Simulation summary

| compound | space group | case | theory | volume [Å³/atom] |
|---|---|---|---|---|
| In2Ga3AsP4 | Imm2 | - | PET-OMat-S (machine-learned potential) | 23.6 |
| Sr₂Cu₂ZrSe₅ | C2/m, monoclinic | - | r²SCAN | 23.5 |
| La₂AuAl₇ | P4mm, tetragonal | - | PET-OMAD-S (machine-learned potential) | 20.4 |
| Cd₂MgHg₂ZnS₆ | Cm, monoclinic | -3% biaxial strain in the (001) plane | GGA-PBEsol | 22.9 |